When InSbTe3 in Cm is calculated with vdW-DF2 (remark: doubtful: it includes the strain energy of another functional's geometry), the energy relative to the Cmc21 order is 2.128 meV/atom.
When sodium tin tribromide (NaSnBr3) in P1 (ordered, space group Cm, 57% unlike pairs) is calculated with r2SCAN+rVV10 (remark: doubtful: it includes the strain energy of another functional's geometry), the energy relative to the Cmc21 order is -1.501 meV/atom.